Simulation summary

Compound	Symmetry	System	Theory	Remark	Binding energy Eb in the most energetically favorable arrangement identified (positive values indicate attraction) [eV]
Cu	Fm-3m	Si_Cu-C_i pair, supercell, N_sites = 108	RPBE on rescaled r²SCAN geometries	not checked against measurements	0.181